Computed values

- thermal ALD, film: NbSi₂, starting surface: NbSi₂(101̄2), Si-terminated, pulse sequence: NbI₅, Si₂H₆, doses: 10 Pa for 2 s then 100 Pa for 10 s, with 5 s purges: a mean-field microkinetic model on r2SCAN+rVV10//rev-vdW-DF2 (worse than guessing on published processes) (remark: this model missed its lab check; some by-products' volatility is assumed; saturation is unsure, as dense layers rebuild the surface; self-limited growth, off the film's composition; the outcome rests on a by-product's vapour pressure, which is very unsure) net Nb growth per cycle (100 °C) 0.55 atoms/nm², net Si growth per cycle (100 °C) 0.35 atoms/nm²